Calculated properties

[r2SCAN ΔSCF on r2SCAN+rVV10 geometries] hydroxyl-terminated wurtzite ZnO(0001) with bridging OH at a surface density of 5.6 nm⁻², surface Zn atom (bonded to 4 O; 1.3 Å below the adsorbate-free surface's top heavy atom; one of 2 alike) beside intact adsorbed H2O, coverage 0.92 per nm² (remark: the slab has an unscreened polarization field; the slab's own field lowers the top's lines by roughly 0.2 eV against the substrate's; a bond of the surface opens): core-level Zn 2p3/2 binding-energy shift (relative to the substrate's own line) = 0.43 eV, initial-state part of the Zn 2p3/2 shift (relative to the substrate's own line) = 0.22 eV